## GaEt3 adsorbed on bare Si0.5Ge0.5(100), with buckled dimers (p(2×2)), coverage 0.82 per nm², intact
r2SCAN+rVV10 results
remark: one random arrangement of the alloy; at best metastable, as a reacted form is lower in r2SCAN+rVV10
shortest bond from adsorbate Ga to surface Ge: 2.60 Å
largest adsorption-induced change in C-H bond length: 0.082 Å
largest adsorption-induced change in Ga-C bond length: 0.073 Å
largest C-C bond length change upon adsorption: -0.044 Å